Simulation summary

[r2SCAN] tetragonal AgNiSrGe₂ [I-4m2]: number of electrons in occupied 3d states per Ni atom = 8.9, centroid of the occupied Ni 3d PDOS (E_F = 0) = -1.49 eV, number of electrons in occupied 4d states per Ag atom = 9.7, centroid of the occupied Ag 4d PDOS (E_F = 0) = -5.59 eV, number of electrons in occupied 4s states per Ge atom = 1.6, centroid of the occupied Ge 4s PDOS (E_F = 0) = -8.73 eV